DFT results

formula & symmetry & case & functional & remark & magnetization M [Bohr magnetons per atom] & experimental value \\
\hline
LaCo2Si2 & No. 139 & on the lattice of LaOs2Si2 & HISS & - & 0.72 & - \\
CoPdNi2N & No. 123 & - & WC & - & 0.60 & - \\
B2 CoFe & No. 221 & -3% biaxial strain in the (111) plane, other dimensions held & r2SCAN & - & 2.37 & unstrained CoFe (Pm-3m): saturation moment per atom = 2.5 μB (0 K) \\
Co3Ag2Ru3 & P3m1 & on the lattice of Co3Ag2Cu3 & PBEsol & doubtful & 0.20 & - \\
Ba2MnZn2As2O2 & No. 139 & +0.5% biaxial strain in the (001) plane & TM & - & 0.54 & - \\
Ge2MnSe4 & No. 166 & at 1 GPa & r²SCAN+rVV10 & - & 0.52 & - \\
Eu4MgSe2Te3 & No. 160 & - & PBEsol+U & - & 2.80 & - \\
Mg2Mn3O8 & P63mc & - & HSE06 & - & 0.69 & - \\
Co4Al3Ge & No. 123 & -3% biaxial strain in the (001) plane & LDA & - & 0.00 & - \\
CoWF6 & R-3 & - & optB88-vdW & - & 0.12 & - \\
D019 WCo3 & No. 194 & -3% biaxial strain in the (0001) plane & LDA (VWN) & - & 0.00 & - \\
FeZn5 & No. 155 & - & N12 & not the ground state & 0.20 & - \\